O_i at the asymmetric Σ27 GB of fcc Ir, (1 -4 1)/(-11 -4 5), θ = 35.4°, 123 sites prescreened with a machine-learned potential, this one at rank 64 from the most stable, 1.06 solute atoms per square nanometre by PBEsol + Landauer transport (remark: the same calculation in r2SCAN missed its lab check on pure metals' clean boundaries) => change in specific resistance relative to the clean grain boundary 0.124 fΩ m², resistance–area product (RA) 0.734 fΩ m², average electron reflection coefficient, incident from the (1 -4 1) grain 60.4 %, average electron reflection coefficient, incident from the (-11 -4 5) grain 59.8 %, G/A (Landauer) 0.8183 ×10¹⁵ S/m²
interstitial N at the asymmetric 52.2° grain boundary (3 -4 0)/(2 -11 10) (Σ75) in bcc Mo, site ranked 133 of 147 from the most stable by a learned potential, 0.67 solute atoms per nm² by LAK + Landauer transport (remark: the same calculation in r2SCAN missed its lab check on pure metals' clean boundaries) => change in specific resistance relative to the clean grain boundary 0.013 fΩ m², resistance–area product (RA) 1.01 fΩ m², average electron reflection coefficient, incident from the (3 -4 0) grain 53.9 %, average electron reflection coefficient, incident from the (2 -11 10) grain 53.1 %, G/A (Landauer) 0.5286 ×10¹⁵ S/m²
C at the [1-10]-tilt Σ3 (112) coherent twin boundary in body-centered cubic W, interstitial solute, 2.71×10¹⁴ atoms/cm² by r²SCAN + Landauer transport (remark: this method missed its lab check on pure metals' clean boundaries; may not be converged) => change in specific resistance relative to the clean grain boundary 0.23 fΩ m², resistance–area product (RA) 1.23 fΩ m², average electron reflection coefficient 50.6 %, G/A (Landauer) 0.4133 ×10¹⁵ S/m²
magnesium at the Σ5 [001](210) symmetrical tilt grain boundary in fcc aluminum, solute in place of Al, solute density per area 5.61 nm⁻² by r²SCAN + Landauer transport (remark: this method missed its lab check on pure metals' clean boundaries; may not be converged) => change in specific resistance relative to the clean grain boundary 0.263 fΩ m², resistance–area product (RA) 0.699 fΩ m², average electron reflection coefficient 49.7 %, G/A (Landauer) 0.7103 ×10¹⁵ S/m²
Σ3 (111)[1-10] symmetric tilt grain boundary of CsCl-structured NiAl with substitutional W on Ni sites, 3.52 solute atoms/nm² by PBEsol + Landauer transport (remark: the same calculation in r2SCAN missed its lab check on pure metals' clean boundaries; may not be converged) => change in specific resistance relative to the clean grain boundary 0.506 fΩ m², resistance–area product (RA) 1.18 fΩ m², average electron reflection coefficient 56.2 %, G/A (Landauer) 0.4747 ×10¹⁵ S/m²
Zn impurity in a Σ7 [-111](321) symmetric tilt boundary of FCC Cu, solute in place of Cu, solute density per area 4.18 nm⁻² by r²SCAN + Landauer transport (remark: this method missed its lab check on pure metals' clean boundaries; may not be converged) => change in specific resistance relative to the clean grain boundary -0.024 fΩ m², resistance–area product (RA) 0.133 fΩ m², average electron reflection coefficient 13.2 %, G/A (Landauer) 0.9934 ×10¹⁵ S/m²